First-principles data

- intermetallic Ta2Ni9Zn (P-3m1): r2SCAN magnetic moment 0.00 Bohr magnetons per atom
- zirconium chloride ZrCl2 (Pnma): r²SCAN+D3 E_f -1.98 eV atom⁻¹; vs expt.: ZrCl2 (phase not stated): formation enthalpy -502 kJ/mol (298.15 K)